Simulation summary

VO (I4/mmm) by RPBE → net spin moment 0.0 Bohr magnetons per atom
BaGd₂MnO₅ (P4/mbm) by PBE+U → net spin moment 0.0 Bohr magnetons per atom
CoFe₃B₄ (Pm) by revTPSS → net spin moment 0.4 Bohr magnetons per atom
Ni₃Cu (I4/mmm) by revPBE → net spin moment 0.4 Bohr magnetons per atom